DFT results

orthorhombic barium strontium ruthenium oxide (BaSrRu2O6) (Amm2, no. 38) | DFT-LDA | density of states within about 0.4 eV of the Fermi energy: 0.613 states/eV per atom
Re2Al (I4/mmm), neutral Al-on-Re antisite, 27-atom cell, Al-rich | r²SCAN (remark: doubtful: it includes the strain energy of another functional's geometry) | formation energy E_f: 0.91 eV
L10 NiFe (P4/mmm), (110) surface, 5.2 Å film | DFT-LDA (remark: doubtful: it includes the strain energy of another functional's geometry) | surface energy: 3.06 J m-2
trigonal hafnium titanium nitride (HfTi2N3) (P-3m1, no. 164), (10-10) facet, slab thickness = 10.6 Å | DFT-LDA | WF: 4.31 eV
orthorhombic Ag-Pb-Sn compound AgPbSn(110) surface (Fmmm, no. 69), slab thickness = 7.4 Å | GGA-PBEsol | calculated band gap: 0.00 eV
ε-Cu3Sn(100) surface (Pmmn, no. 59), slab thickness = 4.3 Å | r²SCAN+rVV10 (remark: doubtful: it includes the strain energy of another functional's geometry) | surface energy: 1.21 J m-2
cubic Ni (Fm-3m, no. 225), substitutional Pt impurity (Pt_{Ni}), 1 in every 27 substituted | RPBE (remark: doubtful: it includes the strain energy of another functional's geometry) | substitution energy: -0.23 eV
trigonal Cd2SeTe(11-20) surface (P3m1, no. 156), slab thickness = 6.7 Å | HSE06@PBE | electron affinity: 3.62 eV
hexagonal zirconium tungsten silicide (ZrWSi) (P-62m, no. 189) | GGA-PBE | crystallographic density D_x: 9.930 g cm⁻³ | nearest-neighbor distance averaged over all atoms: 2.642 Å | unit-cell parameter a: 7.072 Å | c-axis lattice parameter: 3.511 Å | mean separation ⟨d⟩ between tungsten and its 12 closest neighbors: 2.901 Å
monoclinic Sn4S5TeSe2 (Pm, no. 6) | r²SCAN+rVV10 (remark: doubtful: it includes the strain energy of another functional's geometry) | energy of mixing ΔE_mix (reference states: Sn4S5Se3 and Sn4S5Te3, both in space group Pm): 2.853 meV per atom
tetragonal hafnium titanium nitride (HfTiN2) (P4/mmm, no. 123) | GGA-PBEsol (remark: doubtful) | energy of mixing ΔE_mix (reference states: HfN and TiN, both in space group Fm-3m): 38.97 meV per atom
tetragonal strontium zirconium titanium oxide (Sr2ZrTiO6) (I4/m, no. 87), (100) facet, slab thickness = 5.6 Å | GGA-PBEsol | electron affinity: 1.86 eV